{"formula": "Ba₃Ca₃AsP₅", "sg": "R3", "xc": "optB88-vdW", "remark": "doubtful: it includes the strain energy of another functional's geometry", "energy of mixing from BaCaAs2 and BaCaP2 in the P-6m2 structure [meV/atom]": 3.806}
{"formula": "GaS (gallium sulfide)", "sg": "R3̄m", "case": "Ga-site Ti, doped with 25% titanium", "xc": "r²SCAN+rVV10", "remark": "doubtful: the moment doesn't fit the electron count, so bands are partly filled on this k-mesh", "computed gap between filled and empty levels [eV]": 0.000}